Computed values

Task: estimate the PET-OMat-S (machine-learned potential) result for Sr₄BrCl₃I₄ in P1, No. 1 (remark: doubtful: it includes the strain energy of another functional's geometry).
Answer: energy relative to the composition-weighted average of SrBrI and SrClI in their C2/m forms 9.592 meV atom⁻¹